Q: What does PET-OMat-S (machine-learned potential) give for Pb7SSe5Te [R3m] (-1.5% uniaxial strain along [0001])?
A: The elastic strain energy is 0.755 meV per atom and the σ_uniaxial (tensile > 0) is -0.527 GPa.